Calculations on substitutional tantalum on the yttrium site in YAG (Y<sub>3</sub>Al<sub>5</sub>O<sub>12</sub>) (Ia-3d) with r2SCAN with HSE06 band edges (remark: spin-orbit coupling matters here, and is left out; less sure for a partly filled d or f shell; the host's gap may be too narrow) yield a transition level above valence band (+2/+1) of 3.56 eV, a transition level below conduction band (+2/+1) of 2.69 eV, a transition level above valence band (+1/0) of 4.99 eV and a transition level below conduction band (+1/0) of 1.27 eV.